formula & space group & case & theory & surface energy per unit area [J/m2] \\
\hline
Pt$_{5}$Cu$_{6}$Zn & Immm & (001) face, 17.1 Å thick film & PBEsol & 2.05 \\